Simulation summary

With HSE06 on r²SCAN geometries, we obtain for a Ga atom (bonded to 4 O; 3.58 Å from the defect) at an O vacancy holding one H (charge -1; as H on metal; the missing O was bonded to 2 In and 1 Ga; nearest metals In at 1.4 Å, In at 1.8 Å, Ga at 2.3 Å, Zn at 3.4 Å and Zn at 3.4 Å) in a-InGaZnO (In:Ga:Zn = 1:3:2) (remark: such values missed their lab check; a learned potential made the glass; metals trap two of the electrons, and in HSE06 such forms are almost never as stable as charge +1; the sign means little, as η is near 1) a ⁷¹Ga QCC (C_Q) of 14.7 MHz.
Calculations on a Ga atom (bonded to 5 O; 2.52 Å from the defect) at interstitial H (charge +1; as a hydroxyl; nearest metals Ga at 2.5 Å, Zn at 2.7 Å, Zn at 2.7 Å, In at 2.8 Å and Zn at 2.8 Å) in non-crystalline InGaZnO4 formed by cooling at 3 kelvin per picosecond with HSE06 on r²SCAN geometries (remark: such values missed their lab check; a learned potential made the glass) yield a ⁷¹Ga QCC (C_Q) of 27.0 MHz.
Calculations on a Ga atom (bonded to 5 O; 2.67 Å from the defect) at an O vacancy holding one H (charge -1; as H on metal; the missing O was bonded to 3 Ga; nearest metals Ga at 1.5 Å, Ga at 1.7 Å, Ga at 2.1 Å, Ga at 3.2 Å and Ga at 3.4 Å) in amorphous Ga-Zn-O with Ga:Zn = 5:1 with LAK on r²SCAN geometries (remark: such values missed their lab check; a learned potential made the glass; metals trap two of the electrons, and in HSE06 such forms are almost never as stable as charge +1) yield a ⁷¹Ga QCC (C_Q) of 12.9 MHz.
With r²SCAN with semicore states, we obtain for a Ga atom (bonded to 4 O at 1.82 to 1.85 Å) in amorphous In-Ga oxide (In:Ga = 1:2) (defect-free, quenched sample 2) (remark: such values missed their lab check; a learned potential made the glass) a ⁷¹Ga QCC (C_Q) of -13.0 MHz.